Computed values

With r²SCAN+SOC, we obtain for Ag$_{2}$Al (0 1 0) (#11) (film thickness 6.0 Å) a theoretical band gap of 0.00 eV.
Calculations on InSnSb (#186) with DFT-PBEsol yield a bulk elastic modulus of 39 GPa.
With DFT-PBEsol, we obtain for RaCd$_{2}$P$_{2}$ (11-20) (#164) (film thickness 6.6 Å) an ionization potential of 3.74 eV.
Calculations on Ir$_{3}$Rh$_{2}$ (#139) with DFT-PBEsol yield a density of electronic states g(E) within roughly 0.4 eV on either side of the Fermi level of 1.093 states/eV per atom.
Calculations on HfZr$_{2}$S$_{2}$Se$_{4}$ (#8) with r²SCAN+D3(BJ) yield an average bond length from Se to its 3 closest atoms of 2.682 Å.
With hybrid DFT (HSE06), we obtain for Ba$_{2}$MgF$_{6}$ (#139) a volume per atom of 15.0 Å3/atom.
With SOGGA, we obtain for LaAgPb (11-20) (#186) (film thickness 9.7 Å) a density of electronic states g(E) within roughly 0.2 eV on either side of the Fermi level of 0.336 states/eV per atom.
With DFT (r2SCAN), we obtain for a neutral niobium-site vacancy in TaNbSn (#107) (relative to the pure elements, supercell of 27 atoms) a defect formation energy of 2.47 eV.
Calculations on In$_{2}$AlF$_{6}$ (0 1 0) (#12) (film thickness 14.5 Å) with r²SCAN+D4 (remark: doubtful) yield a work function Φ of 5.60 eV.
Calculations on LiMgRh$_{2}$Zn$_{2}$ (#1) with hybrid DFT (HSE06) (remark: doubtful: it includes the strain energy of another functional's geometry) yield a mixing energy relative to MgRhZn and LiRhZn in the Amm2 structure of 0.166 meV per atom.
With TM, we obtain for a 2D sheet of Zr$_{3}$NbSe$_{8}$ (#166) (1L) (remark: doubtful: it includes the strain energy of another functional's geometry) an E$_{f}$ of -1.19 eV atom⁻¹.
With DFT-PBEsol, we obtain for a neutral Cd vacancy in CdZn3S2Se2 (R3m) (32-atom cell, from the pure elements) (remark: doubtful) a defect formation energy of 3.43 eV.
With DFT-PBEsol, we obtain for gold replacing palladium in WPd$_{12}$ (#204) (1 of 24 replaced) an energy of substitution of -0.05 eV.
With DFT-PBEsol, we obtain for Ta$_{3}$Nb$_{3}$In$_{2}$ (#107) an E$_{f}$ of -0.02 eV atom⁻¹.
With BEEF-vdW, we obtain for Cu$_{5}$Al$_{2}$ (10-11) (#166) (film thickness 11.5 Å) (remark: doubtful: a label or description may not fit the structure that was computed) a density of electronic states g(E) within roughly 0.2 eV on either side of the Fermi level of 0.331 states/eV per atom.
Calculations on Ir$_{2}$Cu$_{2}$S$_{3}$O$_{3}$ (#8) with SevenNet-l3i5 (machine-learned potential) (remark: doubtful: the cell and its end members may not have kept one structure) yield a mixing energy relative to IrCuO$_{3}$ and IrCuS$_{3}$ in the C2/m structure of 115.6 meV per atom.
Calculations on aluminum replacing zinc in AgZn$_{2}$Ga (#123) (1 of 16 replaced) with DFT-PBEsol yield an energy of substitution of 0.13 eV.
Calculations on a neutral europium-site vacancy in EuAgP (#194) (24-atom supercell) with hybrid DFT (HSE06) yield a spin polarisation near the Fermi level of 76.12 %, a total spin magnetic moment of the cell of 47.96 Bohr magnetons and a highest spin moment of any atom of 6.895 Bohr magnetons.
With DFT (LDA), we obtain for Si$_{20}$C$_{19}$Br (#156) (remark: doubtful) a highest spin moment of any atom of 0.000 Bohr magnetons.
Calculations on a neutral strontium-site vacancy in Sr$_{4}$YSe$_{5}$ (#87) (relative to the pure elements, supercell of 30 atoms) with DFT (LDA) (remark: doubtful: it includes the strain energy of another functional's geometry) yield a defect formation energy of 2.45 eV.
Calculations on a neutral Ru vacancy in WRu3Ge4 (R3) (32-atom cell, from the pure elements) with hybrid DFT (HSE06) (remark: doubtful: it includes the strain energy of another functional's geometry) yield a defect formation energy of 1.44 eV.
With DFT (r2SCAN), we obtain for ScCoPdAl (1 1 0) (#216) (film thickness 4.3 Å) (remark: doubtful: it includes the strain energy of another functional's geometry) a surface energy γ of 1.58 J/m^2.
With DFT (r2SCAN), we obtain for VNi$_{2}$Ga (1 1 0) (#225) (film thickness 6.1 Å) a work function Φ of 4.65 eV.
Calculations on the (010) surface of Sr2ZnAl3 (Cm) (7.0 Å film) with hybrid DFT (HSE06) yield a work function Φ of 3.07 eV.